Calculated properties

AsSc₃Te₂ in C2/c, No. 15
functional: DFT (r2SCAN)
formation energy: -1.42 eV atom⁻¹

CoNi7Pt4 in P-1
functional: DFT (r2SCAN)
resistivity–mean free path product along the worst axis: 9.64 ×10⁻¹⁶ Ω m²
current spin polarization: 40 %

C₂PSbZr₄ in P6̄m2, No. 187
functional: DFT (r2SCAN)
Fermi-level DOS projected onto Zr 4d orbitals (per eV per Zr atom): 0.64
Fermi-level DOS projected onto C 2p orbitals (per eV per C atom): 0.16
Fermi-level DOS projected onto Sb 5s orbitals (per eV per Sb atom): 0.049
Fermi-level DOS projected onto Sb 5p orbitals (per eV per Sb atom): 1.02
Fermi-level DOS projected onto P 3p orbitals (per eV per P atom): 0.19

Cd₂FeGeO₄ in P1, No. 1
functional: r²SCAN+U
E_hull: 158 meV per atom
crystallographic density D_x: 6.31 g/cm³

BLa₂Pt₅ in I4mm, No. 107
functional: DFT (r2SCAN)
V/N: 19.7 Å³/atom

Al₄HfNi₂Sc in Amm2, No. 38
functional: DFT (r2SCAN)
DOS(E_F): 0.24 per eV per atom

Na₅O₅U in C2/m, No. 12
functional: r²SCAN+U shifted to the HSE06 gap
n_b(589 nm): 1.75
n(589 nm) at 6° from the a axis: 1.78
n (λ = 589 nm, E nearly ⊥ ab): 1.80

Ac₂CN₂Se₂ in C2/m, No. 12
functional: DFT (r2SCAN)
mean atoms-in-molecules (AIM) basin volume for Ac: 24.9 Å3
mean atoms-in-molecules (AIM) basin volume for C: 6.1 Å3
mean atoms-in-molecules (AIM) basin volume for N: 17.0 Å3
mean atoms-in-molecules (AIM) basin volume for Se: 38.0 Å3

AlNPr₃ in Pm3̄m, No. 221
functional: r²SCAN+rVV10
real part of the relative permittivity at 633 nm: 8.7
imaginary dielectric function ε_2(633 nm): 32

Ti4NbRu in C2/m
functional: DFT (r2SCAN)
shear modulus: 58.8 GPa
E: 156 GPa
Poisson's coefficient ν: 0.33
crystallographic density D_x: 6.55 g/cm³
bulk modulus: 152 GPa
A_U: 0.19

Ta2CrFe in P4/mmm
functional: DFT (r2SCAN)
elastic constant C11: 343 GPa
elastic constant C12: 196 GPa
elastic constant C13: 143 GPa
elastic constant C33: 400 GPa
elastic constant C44: 71.9 GPa
elastic constant C66: 149 GPa

FGaO₆P₂ in C2/c, No. 15
functional: DFT (r2SCAN)
E_hull: 73 meV per atom
E_coh: 5.06 eV atom⁻¹
crystallographic density D_x: 3.21 g/cm³

ZrPd3Ge2 in Pmc21
functional: DFT (r2SCAN)
V/N: 16.5 Å³/atom

Ir₄O₂₄Sr₁₁ in I4₁/a, No. 88
functional: DFT (r2SCAN)
Fermi-level DOS projected onto Sr 4d orbitals (per eV per Sr atom): 0.053
Fermi-level DOS projected onto Ir 5d orbitals (per eV per Ir atom): 1.20
Fermi-level DOS projected onto O 2p orbitals (per eV per O atom): 0.33

Ga₃Ge₂La₃Pd in P6̄2m, No. 189
functional: DFT (r2SCAN)
K_0: 73 GPa

Al₃Cu₁₂Ga in P4/mmm, No. 123
functional: DFT (r2SCAN)
wavelength at the reflectance minimum: 520 nm
reflectance at the dip minimum: 46 %

Al₂BLaTc₂ in P4/mmm, No. 123
functional: DFT (r2SCAN)
magnetization: 0.025 T
spin polarisation P(E_F): -2 %

Ni₁₂Sb₃V in P4/mmm, No. 123
functional: DFT (r2SCAN)
free-carrier plasma frequency: 2.87 eV
root-mean-square Fermi velocity: 2.25 ×10⁵ m/s
product of electrical resistivity ρ and carrier mean free path λ: 15.0 ×10⁻¹⁶ Ω m²
smallest intraband plasma frequency: 2.33 eV
maximum plasma energy ħω_p: 3.10 eV
resistivity–mean free path product along the best axis: 13.2 ×10⁻¹⁶ Ω m²

K2MoBr5Cl in C2
functional: r²SCAN+U+rVV10
E_hull: 19 meV per atom
crystallographic density D_x: 3.74 g/cm³

CoIr₂La₆Pt in R3, No. 146, Mössbauer hyperfine parameters of 193Ir
functional: DFT (r2SCAN)
site-averaged isomer shift δ_IS (rel. to Ir metal): 3.43 mm/s

Ca₅Mg₄Zn in P4/mmm, No. 123
functional: DFT (r2SCAN)
L*: 82
a*: 0.00
CIELAB yellow-blue coordinate b*: 1
C* (CIELAB color): 1

Sr2CuAu4Zn3 in P-4m2
functional: DFT (r2SCAN)
mean atoms-in-molecules (AIM) basin volume for Sr: 19.1 Å3
mean atoms-in-molecules (AIM) basin volume for Cu: 16.1 Å3
mean atoms-in-molecules (AIM) basin volume for Au: 27.2 Å3
mean atoms-in-molecules (AIM) basin volume for Zn: 15.4 Å3

AgMgGaF6 in P-31c
functional: r²SCAN with spin–orbit coupling
VB spin splitting: 0.00 meV
spin-splitting parameter α of the valence band: 0.00 eV Å
conduction-band spin splitting: 0.00 meV
linear spin-splitting coefficient of the conduction band: 0.00 eV Å

CuPtRhSc in F4̄3m, No. 216
functional: DFT (r2SCAN)
Cu 3d PDOS per atom integrated over occupied states: 9.7
occupied Cu 3d band centre relative to E_F: -2.11 eV